Simulation summary

crystal	symmetry	system	measured	functional	result
hexagonal C3MoZr2	P63/mmc	-	-	r2SCAN	ρ_calc 7.28 g/cm³; energy above the lowest-energy combination of other phases 1 meV atom⁻¹; atomization energy per atom 7.36 eV atom⁻¹; N(E_F) 0.02 per eV per atom
orthorhombic B2CTa3	Cmmm	-	-	r2SCAN	ρ_calc 14.00 g/cm³; energy above the lowest-energy combination of other phases 97 meV atom⁻¹; N(E_F) 0.43 per eV per atom
TaMoCN	P3m1	-	-	r2SCAN	ρ_calc 11.88 g/cm³; energy above the lowest-energy combination of other phases 46 meV atom⁻¹; atomization energy per atom 7.21 eV atom⁻¹; N(E_F) 0.20 per eV per atom
tetragonal Nb8NiPTe8	P422	-	-	r2SCAN+rVV10	ρ_calc 5.84 g/cm³; energy above the lowest-energy combination of other phases 20 meV atom⁻¹; atomization energy per atom 5.21 eV atom⁻¹; N(E_F) 0.52 per eV per atom
cubic CaSn3	Pm-3m	-	density 5.989 g/cm³ (298 K)	r2SCAN	ρ_calc 6.18 g/cm³; atomization energy per atom 3.32 eV atom⁻¹; N(E_F) 0.236 per eV per atom
monoclinic In7Ir9S24	C2/m	non-spin-polarized	-	r2SCAN+rVV10	ρ_calc 6.71 g/cm³; atomization energy per atom 4.58 eV atom⁻¹
W3Tc	Fm-3m	-	-	r2SCAN	ρ_calc 17.38 g/cm³; atomization energy per atom 7.49 eV atom⁻¹; N(E_F) 0.72 per eV per atom
orthorhombic MgNb2O4	Pmma	-	-	r2SCAN+rVV10	ρ_calc 5.92 g/cm³; energy above the lowest-energy combination of other phases 19 meV atom⁻¹; atomization energy per atom 6.60 eV atom⁻¹
hexagonal AlO3Sc	P63cm	-	AlO3Sc (perovskite, Pnma): density 4.28 g/cm³	r2SCAN	ρ_calc 3.89 g/cm³; energy above the lowest-energy combination of other phases 12 meV atom⁻¹; atomization energy per atom 6.80 eV atom⁻¹
rhombohedral CaO2Zn	R-3m	-	-	r2SCAN	ρ_calc 3.59 g/cm³; energy above the lowest-energy combination of other phases 170 meV atom⁻¹; atomization energy per atom 4.57 eV atom⁻¹
rhombohedral AlHfIr4Sc2	R-3m	-	-	PBEsol	ρ_calc 13.97 g/cm³; energy above the lowest-energy combination of other phases 45 meV atom⁻¹; N(E_F) 0.79 per eV per atom
orthorhombic LuRuSi3	Cmmm	-	-	r2SCAN	ρ_calc 6.92 g/cm³; energy above the lowest-energy combination of other phases 111 meV atom⁻¹; atomization energy per atom 5.50 eV atom⁻¹; N(E_F) 0.51 per eV per atom
hexagonal PtSbSr	P-6m2	-	-	r2SCAN+rVV10	ρ_calc 8.44 g/cm³; energy above the lowest-energy combination of other phases 6 meV atom⁻¹; atomization energy per atom 4.68 eV atom⁻¹; N(E_F) 0.45 per eV per atom
NpWO6	I4/m	-	-	r2SCAN+U	ρ_calc 7.13 g/cm³; energy above the lowest-energy combination of other phases 74 meV atom⁻¹
rock-salt LuBi	Fm-3m	-	-	r2SCAN+rVV10	ρ_calc 10.87 g/cm³; energy above the lowest-energy combination of other phases -300 meV atom⁻¹; atomization energy per atom 4.50 eV atom⁻¹; N(E_F) 0.11 per eV per atom
trigonal BRe8	P-3m1	non-spin-polarized	-	r2SCAN	ρ_calc 20.09 g/cm³; atomization energy per atom 7.22 eV atom⁻¹; N(E_F) 0.736 per eV per atom
triclinic GaO4V	P-1	-	-	r2SCAN	ρ_calc 5.24 g/cm³; energy above the lowest-energy combination of other phases 37 meV atom⁻¹; atomization energy per atom 5.44 eV atom⁻¹
tetragonal Ga2PSe	P42/m	-	-	r2SCAN+rVV10	ρ_calc 4.33 g/cm³; atomization energy per atom 3.56 eV atom⁻¹
tetragonal CrO4Pb	I41/a	-	CrO4Pb (P21/c): cohesive energy 2519.2 kJ/mol (298 K); CrO4Pb (crocoite, P21/c): density 6.1 g/cm³	r2SCAN	ρ_calc 6.40 g/cm³; energy above the lowest-energy combination of other phases 9 meV atom⁻¹; atomization energy per atom 4.70 eV atom⁻¹
orthorhombic Ca2InLaTe4	Cmmm	-	-	r2SCAN	ρ_calc 5.01 g/cm³; atomization energy per atom 4.00 eV atom⁻¹
InSnTaO6	P42nm	-	-	r2SCAN	ρ_calc 7.70 g/cm³; energy above the lowest-energy combination of other phases 41 meV atom⁻¹; atomization energy per atom 5.74 eV atom⁻¹
orthorhombic O4SiZr	Cmcm	-	O4SiZr (zircon, I41/amd): density 4.68 g/cm³ (298 K, approximate)	r2SCAN	ρ_calc 4.09 g/cm³; energy above the lowest-energy combination of other phases 166 meV atom⁻¹; atomization energy per atom 6.88 eV atom⁻¹
tetragonal Al5SbTe2	I-42m	-	-	r2SCAN+rVV10	ρ_calc 3.61 g/cm³; energy above the lowest-energy combination of other phases 193 meV atom⁻¹; atomization energy per atom 3.40 eV atom⁻¹
orthorhombic B6Ti5	Cmmm	-	-	r2SCAN	ρ_calc 4.59 g/cm³; energy above the lowest-energy combination of other phases 3 meV atom⁻¹; atomization energy per atom 6.46 eV atom⁻¹; N(E_F) 0.36 per eV per atom